Simulation summary

Within HSE06 hybrid DFT, the As-vacancy pair (As(Si)–V(O)) in α-quartz silica (charge 0, spin 1/2, about C1 symmetry, nucleus: O with 1 Si at 1.60 Å and 1 As at 1.78 Å, 4.56 Å from the atom with the most spin) is found to have a smallest-magnitude principal value of the ¹⁷O hyperfine tensor of -83.3 MHz, an oxygen-17 hyperfine interaction tensor eigenvalue with the middle absolute value of -83.5 MHz, a ¹⁷O HFC principal value Aii (greatest in magnitude) of -119 MHz and a core spin-polarisation contribution to A_iso(¹⁷O) of 8.26 MHz.